Calculated properties

amorphous SiO<sub>2</sub> bearing 4.1 OH groups per square nanometer, C atom (in C2H4; bonded to 2 H and C, and to O of the surface) of reacted C2H4 (inserted into a surface Si-O bond), θ = 0.69 nm⁻²
functional: r2SCAN ΔSCF on r2SCAN+rVV10 geometries
remark: its lab check passed, but had no case like this; one small patch, and a learned potential made the glass; the surface is metastable, as it has a lower form; other products may be lower
core-level C 1s binding energy (from the vacuum level of the adsorbate-free surface, calibrated to one measured line): 292.48 eV